α-cristobalite SiO2(101) at a hydroxyl coverage of 4.9 nm⁻² (one OH per silanol Si), reaction O-SiH2(NHtBu)* + H → O-SiH(NHtBu)* + H2 (hydrogen abstraction by a radical; following O-H* + SiH2(NHtBu)2 → O-SiH2(NHtBu)* + tBuNH2; the grafted Si is bonded to one O of the surface), 1.63 nm² surface cell / HSE06-D3(BJ)//r²SCAN+rVV10 / calculated energy gap of the unreacted thin slab including surface states: 6.12 eV / vacuum-referenced highest occupied level of the unreacted slab: -7.12 eV / energy of the slab's lowest unoccupied state relative to the vacuum level before reaction: -1.00 eV / calculated thin-slab E_g including surface states after reaction and desorption of any gaseous byproduct: 2.91 eV / highest occupied level of the slab relative to the vacuum level after the reaction and removal of any gaseous product: -5.34 eV / E_LUMO − E_vac of the slab after reaction, with any gaseous byproduct removed: -2.43 eV
amorphous Si3N4 with 4.3 F and 4.3 NH per nm², etch step (*N)3SiF + F2(g) → (*N)2SiF2 + *NF (F2 breaking the Si-N back bond), at the Si that starts bonded to F at 1.58, N at 1.73, N at 1.77 and N at 1.80 Å, whose 1.80 Å bond breaks, 1.16 nm² cell / HSE06-D3(BJ)//r²SCAN+rVV10 (remark: one patch of a glass that a learned potential made; one site of one small amorphous model; the surface is metastable, as it has a lower form) / calculated E_gap (thin slab, incl. surface states, before reaction): 4.96 eV / vacuum-aligned HOMO level of the starting slab: -6.93 eV / slab LUMO energy vs. vacuum before the reaction step: -1.96 eV